First-principles data

Formula	System	Functional	Remark	Result
bond scission of adsorbed CH2CHCCH that gives CH2CHCC* and H* on molybdenum (321)	-	RPBE//rev-vdW-DF2	not checked against measurements	surface reaction energy ΔE, each adsorbate in its own cell -0.15 eV
clean (111) facet of Cu	reaction Ru(tmm)(CO)3 → Ru(tmm)(CO)2* + CO* (Ru(tmm)(CO)3 = tricarbonyl(trimethylenemethane)ruthenium) at a full inhibitor layer of hexanethiol (bound by HexSH → C6H13S* + ½ H2; 6.1 per nm²), less one molecule per cell,, lateral cell area: 1.48 nm²	optB88-vdW//r²SCAN+rVV10	not checked against measurements; the inhibitors move aside, over an unknown barrier	adsorbed-product state energy with respect to the isolated reactants 2.41 eV
monoclinic ZrO2(001) with a bridging hydroxyl coverage of 7.5 OH/nm²	reaction O-H* + O-Hf(NMe2)3* → (O)2Hf(NMe2)2* + HNMe2 (later ligand exchange; following O-H* + Hf(NMe2)4 → O-Hf(NMe2)3* + HNMe2; the grafted Hf is bonded to two O and one OH of the surface), 1.07 nm² slab cell	HSE06-D3(BJ)//r²SCAN+rVV10	not checked against measurements; other bonds change too	energy of reaction to the separated products 0.82 eV; reaction energy to the adsorbed products, before desorption -0.23 eV; desorption energy of the volatile product 1.05 eV
model SiOCH: methylated a-SiO2, 2.8 Si-CH3 nm⁻², 1.4 OH nm⁻²	reaction [C7H5O2]* + Ru(tmm)(CO)3 → [C7H5O2]Ru(tmm)(CO)2* + CO (Ru(tmm)(CO)3 = tricarbonyl(trimethylenemethane)ruthenium) at a full inhibitor layer of benzoic acid (bound by PhCOOH + OH* → C7H5O2* + H2O; 0.7 per nm²), lateral cell area: 1.45 nm²	ωB97M-V//r²SCAN+rVV10	not checked against measurements; one patch of a glass that a learned potential made; the slab may have a lower form	adsorbed-product state energy with respect to the isolated reactants 0.80 eV; energy of the separated products relative to the separated reactants 0.81 eV
Ru(0001) with 6.0×10¹⁴ cm⁻² Cl adsorbed on the terrace	etch step *RuOCl + *Cl → RuOCl2(g) (the Ru is an adatom, and takes Cl from the terrace), lateral cell area of 1.01 nm²	rev-vdW-DF2//r²SCAN+rVV10	not checked against measurements; its electronic state is in doubt; the open-shell product is less sure	net reaction energy after product desorption 3.97 eV; energy to desorb the gaseous product 4.02 eV
Si0.5Ge0.5(100) 2×1 with a single F bonded to each dimer atom	etch step (*Si)2(*SiF)GeF + F2(g) → (*Si)2GeF2 + *SiF2 (F2 breaking the Ge-Si dimer bond), one Ge at the site coordinated before the step to F at 1.74 Å and Si at 2.40, 2.41 and 2.46 Å, 1.22 nm² simulation cell	RPBE//r²SCAN+rVV10	not checked against measurements; one random arrangement of the alloy	product energy with respect to the separated reactants -6.51 eV
native oxide of tungsten, modeled as amorphous WO3 with 4.1 OH per nm²	reaction O-H* + MoO2Cl2 → O-MoO2Cl* + HCl at a full inhibitor layer of acetic acid (bound by AcOH + OH* → C2H3O2* + H2O; 3.4 per nm²), lateral cell area: 1.46 nm²	r²SCAN+rVV10	not checked against measurements; one patch of a glass that a learned potential made	adsorbed-product state energy with respect to the isolated reactants 0.03 eV; energy of the separated products relative to the separated reactants 0.44 eV
amorphous Si3N4 surface with 4.3 NH2 nm⁻² and 4.3 NH nm⁻²	reaction Mo(CO)6 → MoC6O6(NH2)* (in which the surface's Si-N bond parts, with what it took from the surface in brackets) at a full inhibitor layer of methanesulfonic acid (bound by MeSO3H + NH2* → CH3SO3* + NH3; 3.4 per nm²), lateral cell area: 1.16 nm²	r²SCAN+rVV10	not checked against measurements; its edge-sharing tetrahedra may be unusually reactive; one patch of a glass that a learned potential made; the slab has a lower form	adsorbed-product state energy with respect to the isolated reactants 0.19 eV
clean (110) facet of W	reaction Mo(CO)6 → Mo(CO)5* + CO* at a full inhibitor layer of pyrrole (bound by pyrrole → C4H4N* + ½ H2; 4.7 per nm²), lateral cell area: 1.48 nm²	rev-vdW-DF2//r²SCAN+rVV10	not checked against measurements; the inhibitors move aside, over an unknown barrier	adsorbed-product state energy with respect to the isolated reactants -0.47 eV
dissociation of adsorbed HCHO into adsorbed HCO and H on the Al/Sc-terminated Al3Sc(111) surface	-	r²SCAN+rVV10//rev-vdW-DF2	not checked against measurements	surface reaction energy ΔE, each adsorbate in its own cell 0.43 eV
O-O bond scission in adsorbed O2 to give 2 O* on Ir(211)	-	r²SCAN+rVV10//rev-vdW-DF2	not checked against measurements	surface reaction energy ΔE, each adsorbate in its own cell -2.90 eV
a-HfO2 with a surface OH coverage of 6.7 per nm²	reaction O-H* + hexyne → O-(hexyne·H)* (hexyne = 3-hexyne), lateral cell area: 1.19 nm²	ωB97M-V//r²SCAN+rVV10	not checked against measurements; one patch of a glass that a learned potential made	adsorbed-product state energy with respect to the isolated reactants -1.83 eV
a-TiO2 with a surface OH coverage of 4.1 per nm²	reaction OH* + EtOH → OEt* + H2O (EtOH = ethanol), lateral cell area: 1.46 nm²	ωB97M-V//r²SCAN+rVV10	not checked against measurements; one patch of a glass that a learned potential made	adsorbed-product state energy with respect to the isolated reactants -0.55 eV; energy of the separated products relative to the separated reactants 0.19 eV; ΔE_des (gaseous product) 0.74 eV
InGaZnO4 (amorphous)	reaction Zn-O + H2O → Zn-OH + H-O of one molecule with one Zn-O bond, a single bond of length 2.05 Å selected for low TS energy, target Zn bound to 4 O, departing O bound to 2 Ga plus 2 Zn at 99°, 113° and 126° from the bond	r²SCAN on r²SCAN+rVV10 geometries	the same calculation in r2SCAN+rVV10 missed its lab check on reaction energies; a learned potential made the glass; other bonds change too; the search is unsure in glasses with a metal	Δ_rE relative to the infinitely separated molecule and glass, negative if exoergic -0.17 eV
reaction Rh(CH2CHCH2)* + O* → Rh(CH2CHCH)* + OH* on the Rh(211) surface	-	RPBE//rev-vdW-DF2	this method puts whole depositions too far uphill	surface reaction energy ΔE, each adsorbate in its own cell -0.10 eV
CH3N(CH2)CH3(ads) → N(CH3)2(ads) + CH2(ads) on γ-TiAl(110) with Al termination	-	r²SCAN+rVV10//rev-vdW-DF2	not checked against measurements; the slab's lower magnetic state isn't used	surface reaction energy ΔE, each adsorbate in its own cell -0.80 eV